{"formula": "MnPt3", "sg": "Pm-3m", "case": "at the lattice parameters of MnNi3", "xc": "PBE", "mean distance to the nearest neighbour [Å]": 2.521, "mean distance from the Pt site to its 12 nearest neighbours [Å]": 2.521}
{"formula": "PbSb2Te4", "case": "sheet", "xc": "PBE", "mean distance to the nearest neighbour [Å]": 3.109, "height between the outermost atoms [Å]": 11.25, "lattice constant a [Å]": 4.398, "mean distance from the Pb site to its 6 nearest neighbours [Å]": 3.243}
{"formula": "Ba2SrHf3O9", "sg": "P4/mmm", "case": "on the lattice of Ba2CaHf3O9", "xc": "PBE", "mean distance to the nearest neighbour [Å]": 2.248, "mean distance from the Sr site to its 12 nearest neighbours [Å]": 2.916}
{"formula": "SnSi5C6", "sg": "Pm", "case": "+1.5% biaxial strain in the (001) plane, other dimensions held", "xc": "PBEsol", "mean distance to the nearest neighbour [Å]": 1.910, "shortest distance from C to its first shell of neighbours [Å]": 1.852, "longest distance from C to its first shell of neighbours [Å]": 2.145}
{"formula": "Ta2NbMoCo8", "sg": "P3m1", "case": "+2.4% biaxial strain in the (0001) plane, other dimensions held", "xc": "PBE", "mean distance to the nearest neighbour [Å]": 2.508, "shortest distance from Nb to its first shell of neighbours [Å]": 2.786, "longest distance from Nb to its first shell of neighbours [Å]": 3.012}
{"formula": "Sn2ZrGeO8", "sg": "Pmm2", "xc": "PBE", "remark": "doubtful", "mean distance to the nearest neighbour [Å]": 1.992, "lattice constant a [Å]": 3.392, "mean distance from the Sn site to its 4 nearest neighbours [Å]": 2.021}
{"formula": "silver oxide (Ag2O)", "sg": "P-3m1", "case": "at the lattice parameters of Ti2O", "xc": "PBE", "mean distance to the nearest neighbour [Å]": 2.224, "mean distance from the Ag site to its 3 nearest neighbours [Å]": 2.224}
{"formula": "Fe2Pt3Ni3", "sg": "P4mm", "case": "+1.5% biaxial strain in (001), no Poisson relaxation", "xc": "PBEsol", "mean distance to the nearest neighbour [Å]": 2.541, "shortest distance from Pt to its first shell of neighbours [Å]": 2.568, "longest distance from Pt to its first shell of neighbours [Å]": 2.771}
{"formula": "Cd7S5Se2", "sg": "I-4m2", "case": "+2.25% shear strain between [001] and [110]", "xc": "PBEsol", "mean distance to the nearest neighbour [Å]": 2.544, "shortest distance from S to its first shell of neighbours [Å]": 2.530, "longest distance from S to its first shell of neighbours [Å]": 2.536}
{"formula": "ordered NiSi0.25Ge0.75", "sg": "Pm", "case": "-2.4% biaxial strain in (100), no Poisson relaxation", "xc": "PBEsol", "mean distance to the nearest neighbour [Å]": 2.285, "shortest distance from Si to its first shell of neighbours [Å]": 2.239, "longest distance from Si to its first shell of neighbours [Å]": 2.384}
{"formula": "LaFe2Ge2", "sg": "I4/mmm", "case": "at the lattice parameters of LaFe2Si2", "xc": "PBE", "mean distance to the nearest neighbour [Å]": 2.494, "mean distance from the Ge site to its 4 nearest neighbours [Å]": 2.324}
{"formula": "Hg3S2Te", "sg": "I-4m2", "case": "at the lattice parameters of Cd3S2Te", "xc": "PBE", "mean distance to the nearest neighbour [Å]": 2.633, "mean distance from the Hg site to its 4 nearest neighbours [Å]": 2.669}
{"formula": "cerium monosulfide (CeS)", "sg": "Fm-3m", "case": "at the lattice parameters of LaS", "xc": "PBEsol", "mean distance to the nearest neighbour [Å]": 2.901, "mean distance from the Ce site to its 6 nearest neighbours [Å]": 2.901}
{"formula": "zircon-type calcium chromate", "case": "+1.5% biaxial strain in (001), no Poisson relaxation", "xc": "PBE", "mean distance to the nearest neighbour [Å]": 1.796, "shortest distance from Cr to its first shell of neighbours [Å]": 1.660, "longest distance from Cr to its first shell of neighbours [Å]": 1.660}
{"formula": "B2 ruthenium aluminide", "sg": "Pm-3m", "case": "under uniaxial strain of -4.5% in the [001] direction, other dimensions fixed", "xc": "PBEsol", "mean distance to the nearest neighbour [Å]": 2.539, "shortest distance from Ru to its first shell of neighbours [Å]": 2.539, "longest distance from Ru to its first shell of neighbours [Å]": 2.539}
{"formula": "AgCuAl3", "sg": "Cm", "case": "under uniaxial strain of +2.4% in the [100] direction, other dimensions fixed", "xc": "r2SCAN", "mean distance to the nearest neighbour [Å]": 2.660, "shortest distance from Cu to its first shell of neighbours [Å]": 2.625, "longest distance from Cu to its first shell of neighbours [Å]": 2.976}
{"formula": "ordered W0.5Mo0.5S2", "case": "isolated sheet, in-plane εxx = εyy = -0.5%", "xc": "PBE", "mean distance to the nearest neighbour [Å]": 2.411, "height between the outermost atoms [Å]": 3.146, "shortest distance from S to its first shell of neighbours [Å]": 2.408, "longest distance from S to its first shell of neighbours [Å]": 2.417}
{"formula": "ferberite (iron tungstate)", "sg": "P2/c", "case": "+0.75% shear, axes [100] and [010]", "xc": "PBEsol", "mean distance to the nearest neighbour [Å]": 1.895, "shortest distance from Fe to its first shell of neighbours [Å]": 2.037, "longest distance from Fe to its first shell of neighbours [Å]": 2.071}
{"formula": "KScPb2O6", "sg": "Amm2", "case": "at the lattice parameters of KScTi2O6", "xc": "PBE", "mean distance to the nearest neighbour [Å]": 2.057, "mean distance from the Pb site to its 4 nearest neighbours [Å]": 2.021}
{"formula": "AgRhPtBi", "sg": "F-43m", "case": "on the lattice of LiRhPtBi", "xc": "PBEsol", "mean distance to the nearest neighbour [Å]": 2.767, "mean distance from the Ag site to its 8 nearest neighbours [Å]": 2.767}
{"formula": "AlZr2NbO8", "sg": "I-4", "case": "under uniaxial strain of -3% in the [001] direction, other dimensions fixed", "xc": "r2SCAN", "mean distance to the nearest neighbour [Å]": 1.888, "shortest distance from Zr to its first shell of neighbours [Å]": 2.101, "longest distance from Zr to its first shell of neighbours [Å]": 2.280}
{"formula": "1T-hafnium disulfide", "sg": "P-3m1", "case": "under uniaxial strain of +2% in the [1-100] direction, other dimensions fixed", "xc": "PBE+D3(BJ)", "mean distance to the nearest neighbour [Å]": 2.539, "shortest distance from Hf to its first shell of neighbours [Å]": 2.539, "longest distance from Hf to its first shell of neighbours [Å]": 2.554}
{"formula": "beta-lithium sulfate", "case": "under uniaxial strain of -3% in the [010] direction, other dimensions fixed", "xc": "PBE", "mean distance to the nearest neighbour [Å]": 1.613, "shortest distance from O to its first shell of neighbours [Å]": 1.487, "longest distance from O to its first shell of neighbours [Å]": 1.492}
{"formula": "Ga2Se2Te", "sg": "R-3m", "case": "on the lattice of Sb2Se2Te", "xc": "rev-vdW-DF2", "mean distance to the nearest neighbour [Å]": 2.746, "mean distance from the Ga site to its 6 nearest neighbours [Å]": 2.876}
{"formula": "ReSSe", "case": "isolated sheet", "xc": "PBE", "mean distance to the nearest neighbour [Å]": 2.452, "height between the outermost atoms [Å]": 3.425, "lattice constant a [Å]": 3.131, "mean distance from the Re site to its 6 nearest neighbours [Å]": 2.493}
{"formula": "Mn3Sn", "sg": "I4/mmm", "case": "+3.6% biaxial strain in (001), no Poisson relaxation", "xc": "PBEsol", "mean distance to the nearest neighbour [Å]": 2.710, "shortest distance from Sn to its first shell of neighbours [Å]": 2.710, "longest distance from Sn to its first shell of neighbours [Å]": 2.830}
{"formula": "Zr4GeSb7", "sg": "Pm", "case": "+1.6% biaxial strain in (001), no Poisson relaxation", "xc": "r2SCAN", "mean distance to the nearest neighbour [Å]": 2.972, "shortest distance from Ge to its first shell of neighbours [Å]": 2.821, "longest distance from Ge to its first shell of neighbours [Å]": 3.118}
{"formula": "AgHgH3", "sg": "Pm-3m", "case": "at the lattice parameters of NaHgH3", "xc": "PBEsol", "mean distance to the nearest neighbour [Å]": 2.132, "mean distance from the Ag site to its 12 nearest neighbours [Å]": 2.785}
{"formula": "Ge2BiGa3Se8", "sg": "C222", "case": "at the lattice parameters of Ge2BiSb3Se8", "xc": "PBE", "mean distance to the nearest neighbour [Å]": 2.676, "mean distance from the Ga site to its 6 nearest neighbours [Å]": 2.776}
{"formula": "Fe2CoNi", "sg": "P4/mmm", "case": "-2.25% biaxial strain in (001), no Poisson relaxation", "xc": "PBE", "mean distance to the nearest neighbour [Å]": 2.424, "shortest distance from Co to its first shell of neighbours [Å]": 2.422, "longest distance from Co to its first shell of neighbours [Å]": 2.842}
{"formula": "TiSSe", "sg": "P3m1", "case": "at the lattice parameters of SnSSe", "xc": "PBE+D3(BJ)", "mean distance to the nearest neighbour [Å]": 2.558, "mean distance from the Ti site to its 6 nearest neighbours [Å]": 2.558}
{"formula": "FeAu7", "sg": "I4/mmm", "case": "under uniaxial strain of +2% in the [110] direction, other dimensions fixed", "xc": "PBEsol", "mean distance to the nearest neighbour [Å]": 2.862, "shortest distance from Fe to its first shell of neighbours [Å]": 2.862, "longest distance from Fe to its first shell of neighbours [Å]": 2.891}